First-principles data

Formula	Space group	Functional	Remark	Energy relative to the P212121 structure [meV/atom]
tellurium disulfide (TeS₂)	P3̄m1	GGA-PBEsol	doubtful: it includes the strain energy of another functional's geometry	-134.7
α-UO3	P-3m1	LAK	doubtful: it includes the strain energy of another functional's geometry	58.51